Calculated properties

Formula  Space group  Functional  Remark  Formation energy referenced to the Pm-3m phases of SrTiO$_3$ and CaTiO$_3$ [meV atom⁻¹]
SrCaTi2O6  Fm-3m  r2SCAN  doubtful: the cell and its end members may not have kept one structure  2.748